Al3Tc3Hf2Sc4 in P-3m1 | r²SCAN | ΔHf: -0.48 eV per atom
Mg4P6N12Te (10-10) in R3m | r²SCAN (remark: may be polar) | surface energy γ: 1.88 J m-2